Computed values

When a Nb2Se(001) [C2/m]/Na2HgO2(001) [I4/mmm] stack is calculated with r2SCAN+rVV10, the minimum atom–atom distance between film and substrate is 1.79 Å and the interface dipole potential step ΔV is 0.02 eV.
When I-42d MgGeP2(001) on Fd-3m Ge(100) is calculated with r2SCAN+rVV10, the minimum atom–atom distance between film and substrate is 2.37 Å.
When a LaCu2(10-11) [P6/mmm]/MoSe2(0001) [P63/mmc] stack is calculated with r2SCAN+rVV10, the minimum atom–atom distance between film and substrate is 2.51 Å and the interface dipole potential step ΔV is -1.23 eV.
When a Ni3Se2(10-11) [R32]/CdS(10-10) [P63mc] stack is calculated with r2SCAN+rVV10, the minimum atom–atom distance between film and substrate is 2.27 Å and the interface dipole potential step ΔV is -0.52 eV.